In13Cd2Pt8LiCs (P4/nmm, tetragonal) by r2SCAN → V/N 22.2 Å^3/atom
LiNO3 (P4332), (210) surface by r2SCAN+rVV10 → E_surf 0.25 J m⁻²
MoB-type tungsten monoboride by r2SCAN → elastic shear modulus 221 GPa, Young's modulus 551 GPa; vs experimental value: WB (β, orthorhombic Bf CrB-type, Cmcm): Young's modulus = 608 GPa
Hf5Ru3 (P4/mmm) by r2SCAN → net magnetic moment μ 0.00 μ_B/atom
CsW6O16F5 (P1) by HSE06+D3 → calculated Eg 4.07 eV
TaLi5O5 (C2/m, monoclinic) by HSE06 → calculated direct band gap 5.52 eV
V2TiO7 (Pa-3, cubic) by r2SCAN → elastic shear modulus 39 GPa, Young's modulus 98 GPa
Au5Ag3Pt4 (P-62m, hexagonal) by PBEsol → ΔHf 0.01 eV per atom
Hf3Sr4O10 (I4/mmm, tetragonal) by r2SCAN → net magnetic moment μ 0.00 μ_B/atom
In2K6NHS5 (P1, triclinic) by HSE06 → calculated direct band gap 3.34 eV, calculated band gap including spin-orbit coupling 3.31 eV
ordered Ca2Ge0.5Si0.5 (P21/m, monoclinic) by r2SCAN → elastic shear modulus 24 GPa, Young's modulus 59 GPa
W3Hf5O19(100) surface (P-1, triclinic), on: cation by r2SCAN → adsorption energy for H2O bound to a cationic metal or metalloid centre -1.24 eV, adsorption energy for NH3 bound to a cationic metal or metalloid centre -1.56 eV, adsorption energy difference (H2O minus NH3) at a metal or metalloid cation site 0.32 eV